DFT results

bare Mo(110), surface Mo atom (bonded to H and 10 Mo; level with the adsorbate-free surface's top heavy atom) beside reacted SiH2 (split into SiH (on Mo) and H (on Mo)), coverage 0.89 per nm² by r2SCAN on r2SCAN+rVV10 geometries (remark: other products may be lower) => Bader effective charge of molybdenum in the ground state 0.08 e, final-state partial charge on Mo from Bader analysis, including the charge of the core hole -0.36 e
gaseous VEtCl3, name: trichloro(ethyl)vanadium by ωB97M-V without VV10//ωB97X-D3(BJ) => electric dipole moment 2.37 D
cubic Al (aluminum) (space group Fm3̄m), (111) cleavage through a layer of substitutional Sb on Al sites, Sb areal density 3.63 nm⁻², i.e. 1 per 4 in-plane primitive cells, uncharged cell, interlayer spacing 2.30 Å at the cut by DFT-r2SCAN (remark: not checked against measurements) => relaxed work of separation W_sep (both surfaces combined) 1.019 J/m²
β-Si₃N₄(0001) surface with 6.0 NH₂ and 6.0 NH groups per nm², O atom (bonded to C and Hf; accepting an H bond from N; one of 4 alike) of intact adsorbed Hf(OMe)4, areal coverage of 0.67 per square nanometer by r2SCAN on r2SCAN+rVV10 geometries => Bader effective charge of oxygen in the ground state -1.24 e, final-state partial charge on O from Bader analysis, including the charge of the core hole -0.71 e, gain in QTAIM electron population of the adsorbate due to the core hole (exaggerates the charge transfer) 0.09, max–min spread in initial-state O 1s chemical shifts among like atoms 0.33 eV